Simulation summary

| Crystal | Symmetry | Case | Method | Remark | Result |
|---|---|---|---|---|---|
| SrPbTi2O6 | Imm2 | +1.5% uniaxial strain along [001] | DFT-HSE06 | doubtful: it includes the strain energy of another functional's geometry | total energy per atom referenced to zero strain 2.066 meV atom⁻¹ |
| Cs4SnPI3 | P-6m2 | +1.5% uniaxial strain along [0001], other dimensions held | DFT-PBE | doubtful | total energy per atom referenced to zero strain 1.810 meV atom⁻¹ |
| W2TiGeSi5 | No. 107 | biaxially strained by +2% in the (001) plane | r2SCAN+rVV10 | - | electronic density of states near the Fermi level (within about 0.2 eV) 0.234 states/eV per atom |
| Cs2LiInCl6 | R-3m | +1.6% biaxial strain in the (0001) plane, other dimensions held | DFT-r2SCAN | - | mean nearest-neighbour distance 2.782 Å; minimum distance from In to its nearest neighbors 2.529 Å; maximum first-shell In–neighbour separation r_max 2.541 Å |
| TiMoN2 | No. 194 | biaxially strained by -3% in the (0001) plane | PET-OMat-S (machine-learned potential) | - | frequency of the lowest Γ-point optical mode (negative values denote imaginary frequencies) 133.9 1/cm |
| HfWN2 | No. 25 | - | DFT-PBE | - | V/N 11 Å³/atom |
| WMo5C6 | No. 38 | - | MACE-MPA-0 (machine-learned potential) | - | compression modulus 385 GPa |
| ordered Mg0.5Zn0.5O | No. 166 | - | MACE-MPA-0 (machine-learned potential) | - | V/N 10 Å³/atom |